| compound | system | method | remark | result |
|---|---|---|---|---|
| amorphous indium zinc oxide with an atomic In:Zn ratio of 5:1 | In atom (bonded to 6 O; 2.61 Å from the defect) (the lower in coupling of 2 such) at interstitial H (charge -1; as a hydroxyl; nearest metals Zn at 2.5 Å, In at 2.6 Å, In at 2.6 Å, In at 2.7 Å and In at 3.1 Å) | HSE06 on r2SCAN geometries | such values missed their lab check, which had only other elements; a learned potential made the glass; it may ionize in a larger cell; metals trap two of the electrons, and in HSE06 such forms are almost never as stable as charge +1; includes a lasting rearrangement of the glass | quadrupole coupling C_Q of ¹¹⁵In -328 MHz |
| amorphous indium gallium oxide with an atomic In:Ga ratio of 3:1 | In atom (bonded to 6 O; 3.79 Å from the defect) at an O vacancy (charge 0; the missing O was bonded to 2 In and 2 Ga; nearest metals Ga at 1.7 Å, In at 2.3 Å, Ga at 2.4 Å, In at 2.5 Å and Ga at 3.5 Å) | DFT-r2SCAN | such values missed their lab check, which had only other elements; a learned potential made the glass; the structure isn't a minimum in HSE06; it may ionize in a larger cell | quadrupole coupling C_Q of ¹¹⁵In 66 MHz; field-gradient asymmetry η 0.62 |
| amorphous InGaZnO4 | In atom (bonded to 5 O; 3.77 Å from the defect) at interstitial H (charge +1; as a hydroxyl; nearest metals Ga at 2.3 Å, In at 2.5 Å, Zn at 2.5 Å, In at 2.8 Å and In at 3.4 Å) | LAK on r2SCAN geometries | such values missed their lab check, which had only other elements; a learned potential made the glass; includes a lasting rearrangement of the glass | quadrupole coupling C_Q of ¹¹⁵In -227 MHz |
| non-crystalline In–Ga–Zn oxide with [In]:[Ga]:[Zn] = 2:3:1 | In atom (neighbours O at 2.08, 2.10 and 2.11 Å; H at 1.77 and 2.19 Å; nearest metal Ga at 3.19 Å; 1.77 Å from the defect) at an O vacancy holding two H (charge 0; as two H on metals; the missing O was bonded to 1 In and 2 Ga; nearest metals In at 1.9 Å, Ga at 2.0 Å, Ga at 2.5 Å, Ga at 3.2 Å and Ga at 3.6 Å) | LAK on r2SCAN geometries | such values missed their lab check, which had only other elements; a learned potential made the glass; includes a lasting rearrangement of the glass | quadrupole coupling C_Q of ¹¹⁵In -256 MHz; field-gradient asymmetry η 0.32 |